Computed values

LaYInAl (F-43m); DFT-r2SCAN; ΔHf: -0.50 eV per atom
MgFeGaO4 (Imma); r2SCAN+U; me* along a: 0.90 mₑ; me* along b: 17 mₑ
Hf3Cu4 (I4/mmm, No. 139); DFT-r2SCAN; bulk modulus: 140 GPa
C4H8CrO5 (C2/c, No. 15); r2SCAN+U+rVV10; electron DOS mass mde: 8.9 mₑ; effective density of states in the conduction band at 300 K: 6.6e+20 cm^-3; energy of the next same-spin conduction band above the lowest conduction band: 0.00 eV; effective hole mass: 34 mₑ; valence-band density-of-states effective mass: 15 mₑ; hole effective density of states (Nv) at 300 K: 1.5e+21 cm^-3
C16H11BrO2 (P-1); r2SCAN+rVV10; calculated Eg (direct): 2.84 eV
Y3PtSi3 (C2/m, No. 12); DFT-r2SCAN; reflectivity for light of wavelength 450 nm: 43 %; reflectivity for light of wavelength 550 nm: 43 %; reflectivity for light of wavelength 633 nm: 42 %; reflectivity for light of wavelength 650 nm: 42 %
Cs3Ir2O6 (R-3, No. 148); DFT-r2SCAN; total magnetic moment per atom: 0.00 Bohr magnetons per atom
HgAu2Te2 (C2/m); DFT-HSE06; calculated VBM–CBM gap: 0.44 eV